First-principles data

PBEsol gives AlGaIn₂P₃Sb (Cm, monoclinic) a polycrystalline longitudinal elastic wave velocity vl of 4.951 km/s, a transverse sound velocity vt of the polycrystalline aggregate of 2.729 km/s and a Debye temperature from elastic constants of 310.8 K. LDA predicts that Zn₂Mg₂S₃Te (Amm2, orthorhombic) (-3.6% uniaxial strain parallel to [010]) has a calculated smallest direct gap of 1.114 eV.